DFT results

According to r2SCANh, LaLiO$_8$W$_2$ (P$\bar{1}$) has a calculated minimum direct energy gap of 4.95 eV, a calculated band gap including spin-orbit coupling of 4.85 eV, a ρ of 6.68 g/cc and a formation energy ΔE$_{cp}$ relative to the most competing phases of -9 meV per atom.

At the DFT-HSE06 level, GeO$_8$P$_2$Zn (C2/m) shows a calculated minimum direct energy gap of 5.49 eV.